Simulation summary

With HSE06, we obtain for the (001) surface of Rh2In9 (P21/c) (4.8 Å film) a work function of 4.04 eV.